DFT results

According to r2SCAN meta-GGA, Cu at the Σ5 (210)[001] symmetric tilt grain boundary in fcc Al (solute coverage 1.12 atoms/nm²) (remark: this method missed its lab check) has a lowest segregation energy E_seg,min with respect to the most stable solute site in bulk Al (negative if bound) of -0.57 eV.